compound	space group	case	theory	remark	result
Sn3GeSSe7	Cm	-	r²SCAN+D3(BJ)	doubtful	hole effective mass (harmonic mean over directions) 0.411 m_0
CdI2-type CaI$_{2}$	P$\bar{3}$m1, No. 164	freestanding sheet, 1 layer	r²SCAN+D3(BJ)	-	hole effective mass (harmonic mean over directions) 0.593 m_0
2H-MoSSe	P63mc	sheet, 2 layers	SCAN	-	hole effective mass (harmonic mean over directions) 1.280 m_0
monoclinic Cd$_{2}$Al$_{8}$Sb$_{2}$AsP$_{5}$Se$_{2}$	Pm, No. 6	-	DFT (PBEsol)	-	hole effective mass (harmonic mean over directions) 0.308 m_0; energy relative to the composition-weighted average of CdAl$_{4}$SbAs$_{3}$Se and CdAl$_{4}$SbP$_{3}$Se in their Pm forms -0.163 meV atom⁻¹